Calculated properties

* Si–O bond cleavage in Si(OH)<sub>2</sub>F-OSiH<sub>3</sub> (a cluster model of SiO<sub>2</sub>) by HF<sub>2</sub>⁻ in aqueous solution, associative attack at 1 molar etchant, with 4 more water molecules included explicitly: ωB97M-V/SMD//B3LYP-D4 (remark: this method missed its lab check) activation free energy at 25 °C (largest rise from the reactants or any earlier minimum) 28.9 kJ mol⁻¹, decadic logarithm of the Eyring–Polanyi rate per bond in s⁻¹ at 25 °C with etchant at 1 mol dm⁻³ 7.7, log_10 of the per-bond second-order Eyring rate constant (M⁻¹ s⁻¹) at 25 °C in the dilute limit 7.7
* θ-Al<sub>2</sub>O<sub>3</sub> in C2/m, H–Hf complex (H<sub>i</sub>–Hf<sub>Al</sub>), charge -1, spin 1/2, on the Al site with 6 O at a mean 1.93 Å, about Cs symmetry, nucleus: O with 2 Al at 1.75 Å and 1 Hf at 2.16 Å, 2.16 Å from the atom with the most spin: HSE06 hybrid DFT isotropic part of the ¹⁷O hyperfine tensor -23.6 MHz, ¹⁷O anisotropic hfi parameter (A∥ − a)/2 -2.50 MHz, ¹⁷O C<sub>Q</sub> 3.54 MHz, asymmetry parameter η 0.11, net spin within the atom's Voronoi cell 0.026 electrons, site-projected net spin of s character (PAW sphere) 0.002 electrons
* unmodified copper (100), ordered monolayer of the sulfonic acid C12H26O3S (R-SO3H → RSO3* + ½ H2, R = dodecyl): optB88-vdW on rev-vdW-DF2 geometries (remark: not checked against measurements; a small difference, which magnifies errors) reaction energy per additional molecule as coverage goes from 4.51 to 5.26 nm⁻² (negative if favourable) -2.2 eV
* gaseous AlH2(NH2), name: amidodihydridoaluminium: binary-encounter-Bethe (BEB) theory on G0W0 levels//ωB97X-D3(BJ) (remark: this method missed its lab check) peak electron-impact total ionization cross section (TICS) 6.77 Å²
* beta-Ga2O3 in C2/m, Pd on Ga's site, charge -1, spin 1, on the Ga site with 6 O at a mean 2.00 Å, about Cs symmetry, nucleus: O with 3 Ga at 1.84 to 2.03 Å and 1 Pd at 2.17 Å, 2.17 Å from the atom with the most spin, mean of 3 alike: DD-PBE0 on HSE06 geometries isotropic part of the ¹⁷O hyperfine tensor -31.9 MHz, ¹⁷O anisotropic hfi parameter (A∥ − a)/2 -7.48 MHz, ¹⁷O C<sub>Q</sub> -2.86 MHz, net spin within the atom's Voronoi cell 0.082 electrons
* HfC in Fm-3m, Zr impurity, element-rich limits at μ<sub>i</sub> = μ<sub>i</sub>(pure element) or where a vacancy formation energy reaches zero, other compounds neglected: RPBE on r²SCAN geometries (remark: the same calculation in r2SCAN missed its lab check; this route is in doubt) Q (V_Hf mechanism, equilibrium, Hf-rich, from the most stable site) 12.03 eV, C-rich equilibrium activation enthalpy of diffusion via V_Hf, with its most stable site as the zero of energy 10.91 eV
* dissociation of adsorbed AlH(CH<sub>3</sub>)Cl into Al(CH<sub>3</sub>)Cl* and H* on Al-terminated Ni<sub>2</sub>Al<sub>3</sub>(10-11): harmonic transition-state theory on optB88-vdW//rev-vdW-DF2 (remark: the same calculation in rev-vdW-DF2 missed its lab check on barriers) 200 °C forward rate constant, log10(k/s⁻¹) 8.6, 300 °C forward rate constant, log10(k/s⁻¹) 9.4, 400 °C forward rate constant, log10(k/s⁻¹) 9.9, log10 of the reverse rate constant in s⁻¹ at 300 °C, per site at unit coverages 10.9, log10 of the probability of reaction per surface impingement from the gas at 300 °C 0.0
* ordered Ga<sub>0.25</sub>Al<sub>0.75</sub>P in P-43m, Au-for-Ga substitution (AuGa), alloy with an ordered atomic arrangement: r2SCAN meta-GGA (remark: this charge state isn't settled) Q<sub>Bader</sub>(Au), q = +1 -0.09 e, Q<sub>Bader</sub>(Au), q = 0 -0.13 e
* Hf<sub>0.5</sub>Zr<sub>0.5</sub>O<sub>2</sub> + 12.5 at.% Ti (cation basis), orthorhombic Pbca, antipolar, 0% biaxial strain relative to the polar phase's (001) plane, lowest-energy orientation for this phase, one Hf<sub>14</sub>Zr<sub>14</sub>Ti<sub>4</sub>O<sub>64</sub> SQS cell: r²SCAN+rVV10 effective coordination of O atoms 3.4, mean interatomic distance from O to its bonded neighbors 2.119 Å
* cubic Y2O3 in Ia-3, Zr on Y's site next to a vacancy of O, charge 0, spin 1/2, on the Y site with 6 O at a mean 2.28 Å, about C1 symmetry, nucleus: Y with 5 O at 2.26 to 2.32 Å, 3.75 Å from the atom with the most spin: HSE06 hybrid DFT (remark: the isotropic part lacks core polarization) smallest-magnitude principal value of the ⁸⁹Y hyperfine tensor -58.8 MHz, intermediate-magnitude principal value of the ⁸⁹Y hyperfine tensor -59.3 MHz, ⁸⁹Y hyperfine A-tensor eigenvalue of largest magnitude -69.6 MHz
* nitrided SiO2 on Si(001), added F atom (bonded to 1 Si at 1.61 Å; 0.7 Å into the amorphous SiO2 from the interface) at a Si dangling bond (backed by three Si, a model of the Pb1 centre) with added F (charge 0; at the interface) in a stack: r²SCAN ΔSCF on HSE06 geometries (remark: atoms' shifts narrowly missed their lab check; one small model of the interface) F 1s peak position in binding energy (zero at the Si VBM, one-point experimental calibration) 685.38 eV
* amorphous In-Ga-Zn oxide (In:Ga:Zn = 3:2:1), Zn atom (bonded to 5 O at 1.99 to 2.27 Å), defect-free, quenched sample 3: r²SCAN with semicore states (remark: such values missed their lab check; a learned potential made the glass) ⁶⁷Zn NMR quadrupolar coupling parameter C_Q 7.5 MHz
* 2H-MoS<sub>2</sub> in P6<sub>3</sub>/mmc, O-for-S substitution (OS), 2H polytype, lattice parameters from experiment, C3v defect in the 0 charge state: DFT (PBEsol) ⟨d(O–Mo)⟩ over 3 Mo neighbors of the defect O 2.060 Å
* baddeleyite (ZrO<sub>2</sub>), Cl–C complex (ClO–CO), charge state -2, total spin 1/2, O sites with CN = 4 (avg. O–Zr 2.21 Å) and CN = 3 (avg. 2.09 Å), point group ≈ C1: HSE06 hybrid DFT spin population summed over all C atoms 0.00 electrons, spin population summed over all Cl atoms 0.01 electrons, spin population summed over all O atoms 0.28 electrons, spin population summed over all Zr atoms 0.70 electrons
* Cl-doped Σ5 (210)[001] symmetric tilt grain boundary of bcc W, most favorable interstitial site, 1 solute per 0.90 nm² of boundary: r2SCAN meta-GGA (remark: this method missed its lab check) solute binding energy relative to a substitutional site in bulk W, negative if bound -2.64 eV
* hydroxylated MgO(111), with 13.1 bridging OH per nm², recoil ejection of OH from the surface, OH launched as a whole along the outward normal, its O having 3 bonds to surface Mg and lying 0.96 Å below the outermost atom, 0.91 nm² surface cell, T = 0 K: r²SCAN molecular dynamics (remark: not checked against measurements; the fragment may still share charge with the slab where its flight was stopped) estimated outward translational kinetic energy of emitted OH far from the surface, given a recoil of 6.9 eV 0.09 eV
* a-Ga-Zn-O (cation ratio Ga:Zn = 5:1), O atom (neighbours Ga at 1.81 Å (which has 4 O), Ga at 1.83 Å (4 O), Ga at 2.23 Å (5 O)), quenched structure 6, no defects, broadening of 1 eV, energy axis shifted so the ZnO peak matches experiment: r²SCAN with a full core hole (remark: not checked against measurements; a learned potential made the glass) O K-edge XANES peak height (absolute cross section, peak 1 of 3) 1.02 Mb, O K-edge absorption cross section at the 2nd of 3 peaks 0.94 Mb, O K-edge XANES peak cross-section (peak 3 of 3) 0.72 Mb
* the reaction Si2Cl6* → 2 SiCl3* on Si-terminated NiSi2(111) precovered with 5.2 CH2CHCH2 per nm², 1.15 nm² cell: harmonic transition-state theory on RPBE//rev-vdW-DF2 (remark: the layer has a lower arrangement that the search missed; the barrier may be too high, as the path starts above the reactants' lowest state; the surface itself rearranges; the layer rearranges into a higher form than its reference, and a lower one may exist; the search may have missed a lower arrangement of the layer; the barrier may be too low, as DFT didn't follow the whole path; may be too fast, as any rise to the separated fragments isn't counted) base-10 logarithm of the reaction probability per incident gas molecule at 300 °C, if not blocked by the layer -83.8
* zinc-blende ZnSe, C-for-Se substitution (CSe), charge -2, defect conc. 1E20 cm-3, w/o free-carrier scattering: HSE06 (partly with r²SCAN force constants) + T-matrix and Boltzmann transport (remark: the same calculation in r2SCAN missed its lab check on dopants that give free carriers; the defect's scattering is probably a little low) average defect scattering rate of 0.5 THz phonons from the force-constant difference alone 0.033 ns⁻¹, average defect scattering rate of 1 THz phonons from the force-constant difference alone 0.64 ns⁻¹, average defect scattering rate of 1.5 THz phonons from the force-constant difference alone 8.1 ns⁻¹, average defect scattering rate of 2 THz phonons from the force-constant difference alone 56 ns⁻¹, average defect scattering rate of 3 THz phonons from the force-constant difference alone 110 ns⁻¹
* gas-phase Mn(OH)(hfac) → Mn(OH) + hfac, hfac: hexafluoroacetylacetonato: PBE0-D3(BJ)//ωB97X-D3(BJ) (remark: not checked against measurements) bond dissociation energy (BDE) at 0 K 4.60 eV
* thermal ALD of Mo on Mo(321) from Mo(CO)6, then O3, doses: 10 Pa for 2 s then 100 Pa for 10 s, with 5 s purges: a mean-field microkinetic model on RPBE//rev-vdW-DF2 (worse than guessing on published processes) (remark: this model missed its lab check; the growth of metal is probably false, as such processes give oxides; every site acts as a step edge in the model; the model has no sink for the precursor's carbon, so any that stays limits growth; saturation is unsure, as dense layers rebuild the surface; unlimited, CVD-like growth from an endless supply of gas, with solid Mo4O11 favoured) net per-cycle Mo growth at 200 °C 150000 atoms/nm²
* SiO<sub>2</sub> on 4H-SiC(0001) and (000-1), C atom (bonded to 1 H at 1.09 Å and 3 Si at 1.86 to 1.87 Å; bonded to the added H; 3.9 Å into the 4H-SiC from the interface at the Si face (0001) of 4H-SiC) at a Si vacancy with added 3 H (charge -1; 3.4 Å into the 4H-SiC from the interface at the Si face (0001) of 4H-SiC) in a stack: HSE06 ΔSCF (remark: atoms' shifts narrowly missed their lab check; one small model of the interface) ΔBE(C 1s) vs. the interior average of defect-free 4H-SiC -0.49 eV
* step in which adsorbed AlH(CH₃)₂ and adsorbed RuCl₄ react to give adsorbed AlH(CH₃)₂Cl and adsorbed RuCl₃ on Al/Ru-terminated RuAl(110): r²SCAN+rVV10//rev-vdW-DF2 (remark: the same calculation in rev-vdW-DF2 missed its lab check; close to its periodic image, so may depend on the cell's size; the barrier may be too low, as DFT didn't follow the whole path; the slab's lower magnetic state isn't used) energy barrier measured from the isolated adsorbed reactants 0.92 eV
* amorphous Ga-Zn oxide (Ga:Zn = 1:1), O atom (bonded to 1 Ga and 2 Zn at 1.79 to 2.06 Å), defect-free, quenched sample 5: r²SCAN with semicore states (remark: such values missed their lab check; a learned potential made the glass) ¹⁷O quadrupole coupling C_Q (eQV_zz/h) -4.67 MHz